DFT results

Formula & Space group & Theory & Remark & E_f [eV atom⁻¹] & experiment \\
\hline
Ir4ZnGa3 & P4/mmm & HSE06 & doubtful: it includes the strain energy of another functional's geometry & -0.60 & - \\
tetragonal UPdAs2 & #129 & PBEsol & - & -0.63 & - \\
monoclinic TaNb2MoC4 & #8 & HSE06 & - & -0.51 & - \\
tetragonal Ba3Pb5O8 & #107 & r²SCAN & - & -1.82 & - \\
monoclinic FeRuCo16 & #12 & MACE-MPA-0 (machine-learned potential) & - & 0.05 & - \\
tetragonal MoCo4Ga3 & #123 & PBEsol & - & -0.25 & - \\
trigonal Zn3As2 & #164 & HSE06 & doubtful: it includes the strain energy of another functional's geometry & -0.12 & Zn3As2 (phase not stated): formation enthalpy -133.89 kJ/mol (single crystal, 298.15 K) \\
hexagonal CaAgBi & #194 & rev-vdW-DF2 & - & -0.49 & - \\
cubic MgZrCu4 & #216 & HSE06 & doubtful: it includes the strain energy of another functional's geometry & -0.11 & - \\
cubic TiCoCuZn & #216 & LDA & - & -0.23 & - \\
trigonal PbHgS2 & #156 & r²SCAN & - & -0.40 & - \\
tetragonal TiCu4Al3 & #123 & mBEEF & doubtful: it includes the strain energy of another functional's geometry & -0.26 & - \\
Nb2MoWS8 & Pmm2 & rVV10 & - & -1.04 & - \\
tetragonal PtPdLiGa & #99 & LDA & - & -0.66 & - \\
trigonal Mn2Ru3Zn & #164 & r²SCAN & doubtful & -0.08 & - \\
cubic BaCaTaNbO6 & #216 & MACE-MPA-0 (machine-learned potential) & - & -2.90 & - \\